Computed values

We ran hybrid DFT (HSE06) on AgAl [P213] and found that its formation energy from the elements is 0.0 eV/atom.

We ran DFT (r2SCAN) on Ti2W [I4/mmm] (+1.5% biaxial strain in the (001) plane) and found that its unit-cell parameter a is 3.271 Å, its lattice parameter c is 9.368 Å, its volumetric mass density is 9.261 g/cm^3, its average nearest-neighbor distance is 2.722 Å, its shortest Ti–neighbor distance in the first coordination shell is 2.722 Å and its lattice strain Δd/d_0 of the (001) planes is -2.114 %.

When CdK2O4Pb [P2/m] is calculated with hybrid DFT (HSE06), the frequency of the lowest Γ-point optical mode (negative values denote imaginary frequencies) is 79.33 cm⁻¹.

When Al2MgO4 [Cmcm] (+0.5% uniaxial strain along [001]) is calculated with hybrid DFT (HSE06), the calculated E_g is 7.1 eV.

We ran DFT (r2SCAN) on O6Os2Sr [P-31m] (+1% biaxial strain in the (0001) plane) and found that its V/N is 14 Å³/atom.

When Sn2Cd3SeTe4 [R-3m] (on the lattice of Sn2Ge3SeTe4) is calculated with r2SCAN+rVV10 (remark: without LO-TO splitting), the highest phonon wavenumber at q = 0 (without LO–TO splitting) is 145 cm⁻¹.

We ran DFT-PBEsol on AgCuInMg [F-43m] and found that its V/N is 17 Å³/atom.

We ran r2SCAN+D3(BJ)-ATM on rock-salt OSr (+1.6% biaxial strain in the (001) plane) and found that its calculated lowest direct bandgap is 3.864 eV. In the lab, unstrained OSr (NaCl structure, Fm-3m) shows a smallest direct gap of 5.79 eV (2 K, at X).

When CaNa2SSnTe3 [Cm] is calculated with DFT (r2SCAN), the frequency of the lowest Γ-point optical mode (negative values denote imaginary frequencies) is 32.26 cm⁻¹.

When BaHfO8Sb2 [C2/m] is calculated with r2SCAN+D3(BJ)-ATM, the average electron effective mass is 0.47 m₀.

When hexagonal CdTe (at 2 GPa) is calculated with Stillinger-Weber (force field), the frequency of the lowest Γ-point optical mode (negative values denote imaginary frequencies) is 48.11 cm⁻¹.

When Sn6Se2TeS3 [C2] is calculated with DFT (r2SCAN), the formation energy from the elements is -0.4 eV/atom.

When hexagonal WC [P-6m2] (+6.75% shear strain between [0001] and [11-20]) is calculated with DFT (r2SCAN), the near-Fermi-level density of states (DOS, window half-width ≈ 0.2 eV) is 0.144 states/eV per atom, the strain energy is 46.46 meV per atom and the shear stress component is 20.89 GPa.

When Cd2MgPbSSe2Te [P1] is calculated with EV93, the calculated E_g is 1.9 eV.

We ran DFT-PBEsol on AsCd2I [I-42d] (on the lattice of Cd2AsBr) and found that its frequency of the lowest Γ-point optical mode (negative values denote imaginary frequencies) is 13.77 cm⁻¹.

When hawleyite (CdS) (+0.5% uniaxial strain along [001]) is calculated with PBEsol on HSE06 bands + SOC, the μ_n (directional avg., T = 300 K) is 416.6 cm2/V·s, the electron mobility parallel to the applied stress at 300 K is 418.7 cm2/V·s, the average electron mobility perpendicular to the stress at 300 K is 415.5 cm2/V·s, the direction-averaged hole drift mobility at 300 K is 29.43 cm2/V·s, the μ_h along the stress axis at 300 K is 28.74 cm2/V·s and the mean hole mobility transverse to the applied stress at 300 K is 29.77 cm2/V·s. Experimentally, unstrained CdS (hexagonal, P63mc) has a hole mobility of 50 cm²/(V s) (300 K, highest reported). Experimentally, unstrained CdS (sphalerite, F-43m) has an electron mobility of 20 cm²/(V s).